First-principles data

When BiSF [Pnma, #62] is calculated with r2SCAN+rVV10, the isochoric specific heat at 298 K is 0.268 J/(g K).
When L21 YCu₂In is calculated with r2SCAN, the phonon energy below which half of the resistivity at 77 K lies is 8.8 meV.
We ran r2SCAN on Hf2TiNi2Rh2As4 [Pm] and found that its rms displacement at 298 K (Ni, a) is 0.084 Å, its rms displacement at 298 K (Ni, b) is 0.075 Å, its rms displacement at 298 K (Ni, c) is 0.075 Å, its rms displacement at 298 K (Rh, a) is 0.075 Å, its rms displacement at 298 K (Rh, b) is 0.076 Å and its rms displacement at 298 K (Rh, c) is 0.076 Å.
When cobaltite (cobalt arsenide sulfide) (evaluated at temperature T = 300 K) is calculated with r2SCAN, the lattice thermal conductivity (a) is 30 W/(m K), the lattice thermal conductivity (b) is 26 W/(m K) and the lattice thermal conductivity (c) is 32 W/(m K).
We ran r2SCAN on MgRu2O6 [P42/mnm] (at 300 K) and found that its frequency below which heat is carried in 100 nm grains (50%) is 117 cm-1 and its frequency below which heat is carried in 100 nm grains (90%) is 289 cm-1.
When SrRh2Ge2 [I4/mmm] is calculated with r2SCAN, the superconducting temperature at other mu star (0.10) is 0.00 K and the superconducting temperature at other mu star (0.16) is 0.00 K.
When Mg₂TeS [R3m, #160] is calculated with r2SCAN (remark: signs depend on the cell's orientation), the second-harmonic coefficient (d33) is 4.83 pm/V, the second-harmonic coefficient (d31) is -3.13 pm/V and the second-harmonic coefficient (d22) is -2.99 pm/V.
When TiS2 [P63mc] is calculated with HSE06, the electronic permittivity is 11.4, the refractive index is 3.38, the birefringence is 1.458, the reflectance below the gap is 0.295 and the electronic polarisability is 10.9 Å³ per formula unit. In experiments on TiS2 (P-3m1), the electronic permittivity is 13.7 (in the basal plane, infrared reflectivity) and the refractive index is 3.79 (at 589 nm, only one index listed).
When mullite-type BiMn₂O₅ (evaluated at temperature T = 300 K) is calculated with r2SCAN+U, the lattice thermal conductivity is 5.4 W/(m K), the isotopically pure lattice thermal conductivity is 5.5 W/(m K), the lattice thermal conductivity in 100 nm grains is 3.6 W/(m K), the lattice thermal diffusivity is 2.0 mm²/s, the isochoric heat capacity is 2.72 MJ/(m³ K) and the heat capacity weighted anharmonic linewidth percent of frequency is 1.4.
When InAlP₂ [I-42d, #122] is calculated with r2SCAN, the band edge's slope at 300 K (conduction edge at a fixed lattice) is -0.21 meV/K, the band edge's zero point shift (conduction edge at a fixed lattice) is -38 meV and the band edge's shift at 300 K (conduction edge at a fixed lattice) is -81 meV.
We ran HSE06+SOC on electrons in chalcopyrite MgSnAs2 [I-42d] and found that its highest power factor over relaxation time (300 K) is 1.2 ×10¹⁰ W/(m K² s), its highest power factor over relaxation time (600 K) is 7.1 ×10¹⁰ W/(m K² s) and its highest power factor over relaxation time (900 K) is 24 ×10¹⁰ W/(m K² s).
When LiGaSi₂O₆ clinopyroxene [C2/c, #15] is calculated with r2SCAN, the electronic permittivity is 2.92, the ionic permittivity is 5.92, the refractive index is 1.71, the birefringence is 0.013, the reflectance below the gap is 0.068 and the electronic polarisability is 9.46 Å³ per formula unit.
We ran HSE06+SOC on conduction-band electrons in Ca₂TiO₄ [Fddd, #70] and found that its Seebeck coefficient at 900 K (doping 1e+18 per cm³) is -574 μV/K, its Seebeck coefficient at 900 K (doping 1e+19 per cm³) is -377 μV/K, its Seebeck coefficient at 900 K (doping 1e+20 per cm³) is -190 μV/K and its Seebeck coefficient at 900 K (doping 1e+21 per cm³) is -59 μV/K.
We ran r2SCAN on LaNi₂Si [R-3m, #166] and found that its rms displacement at 298 K (La, c) is 0.098 Å, its rms displacement at 298 K (La, perpendicular to c) is 0.103 Å, its rms displacement at 298 K (Ni, c) is 0.104 Å, its rms displacement at 298 K (Ni, perpendicular to c) is 0.081 Å, its rms displacement at 298 K (Si, c) is 0.107 Å and its rms displacement at 298 K (Si, perpendicular to c) is 0.078 Å.
We ran r2SCAN on perrierite-type Sr₄Ti₅Si₄O₂₂ [C2/m, #12] and found that its mean phonon frequency (Sr) is 130 cm-1, its mean phonon frequency (Ti) is 318 cm-1, its mean phonon frequency (Si) is 584 cm-1 and its mean phonon frequency (O) is 467 cm-1.
When holes in orthorhombic BaF2 [Pnma] is calculated with r2SCAN+SOC (remark: The holes are so heavy that they may hop rather than move in bands, which the calculation assumes), the Seebeck coefficient at 600 K (doping 1e+18 per cm³) is 858 μV/K, the Seebeck coefficient at 600 K (doping 1e+19 per cm³) is 660 μV/K, the Seebeck coefficient at 600 K (doping 1e+20 per cm³) is 462 μV/K and the Seebeck coefficient at 600 K (doping 1e+21 per cm³) is 266 μV/K.
When holes in BiIn3S4 [Cc] is calculated with HSE06+SOC, the highest power factor over relaxation time (300 K) is 5.9 ×10¹⁰ W/(m K² s), the highest power factor over relaxation time (600 K) is 9.6 ×10¹⁰ W/(m K² s) and the highest power factor over relaxation time (900 K) is 10 ×10¹⁰ W/(m K² s).
We ran HSE06+SOC on p-type conduction in Ba₃YRhO₆ [R-3c, #167] (remark: The holes are so heavy that they may hop rather than move in bands, which the calculation assumes) and found that its highest power factor over relaxation time (300 K) is 7.5 ×10¹⁰ W/(m K² s), its highest power factor over relaxation time (600 K) is 9.1 ×10¹⁰ W/(m K² s) and its highest power factor over relaxation time (900 K) is 10 ×10¹⁰ W/(m K² s).
When half-Heusler CePtBi (evaluated at temperature T = 300 K) is calculated with r2SCAN+rVV10, the median free path (heat carriers) is 27 nm, the median speed (heat carriers) is 1.7 km/s and the median lifetime (heat carriers) is 12 ps.
We ran r2SCAN+rVV10 on K3P11 [Pbcn] (at 300 K) and found that its frequency below which heat is carried (50%) is 23 cm-1 and its frequency below which heat is carried (90%) is 51 cm-1.
We ran HSE06+SOC on p-type conduction in Li₂BaMg₂Ge₂ [R-3m, #166] and found that its Seebeck coefficient at 900 K (doping 1e+18 per cm³) is -45 μV/K, its Seebeck coefficient at 900 K (doping 1e+19 per cm³) is -39 μV/K, its Seebeck coefficient at 900 K (doping 1e+20 per cm³) is 21 μV/K and its Seebeck coefficient at 900 K (doping 1e+21 per cm³) is 74 μV/K.
When Sc2SiO4(CO3) [P-1] is calculated with r2SCAN, the electron Frohlich coupling is 6.38, the hole Frohlich coupling is 6.46 and the mean longitudinal polar phonon is 76 meV.
When holes in MgHgSi2As4 [I-4] is calculated with r2SCAN+SOC (remark: The undoped crystal's own electrons and holes change the coefficient by 10 μV/K or more up to 10¹⁸ per cm³ at 900 K, and the second set's often at heavier doping and lower temperature too. Those values hang on the gap, and on giving electrons and holes the same relaxation time. r2SCAN usually makes a gap too narrow. HSE06 gives these bands a gap of 1.46 eV), the highest power factor over relaxation time (300 K) is 23 ×10¹⁰ W/(m K² s), the highest power factor over relaxation time (600 K) is 51 ×10¹⁰ W/(m K² s) and the highest power factor over relaxation time (900 K) is 66 ×10¹⁰ W/(m K² s).
When In₃CrF₆ [R-3, #148] is calculated with r2SCAN+U, the energy above hull is 20 meV/atom and the density is 5.15 g/cm³.